First-principles data

## diffusion of the pair of substitutional As and a vacancy on Si sites along the coherent interface of C54 TiSi2(001) with O-terminated α-quartz SiO2(0001), matched at 1:1 surface cells, rotated by 0.1°, SiO2 strained by -2.9% and -3.4%, with a the shortest axis and c the longest
GGA-PBEsol results
remark: the same calculation in r2SCAN missed its lab check; an idealized interface
segregation energy relative to the same defect in bulk TiSi2 (negative = favourable): -2.57 eV

## diffusion of the interstitial O along the coincidence interface of C54 TiSi2(001) with bcc Ta(110), matched at 6:15 surface cells, rotated by 10.7°, Ta strained by 1.6% and 0.2%, with a the shortest axis and c the longest
r²SCAN results
remark: this method missed its lab check; an idealized interface; the defect probably lies lower away from the interface
segregation energy relative to the same defect in bulk TiSi2 (negative = favourable): -2.82 eV

## diffusion of the pair of substitutional Mg and a vacancy on Ti sites along the (011) twin boundary in C54 TiSi2, axes ordered a < b < c
GGA-PBEsol results
remark: not checked against measurements
segregation energy relative to the same defect in bulk TiSi2 (negative = favourable): -1.12 eV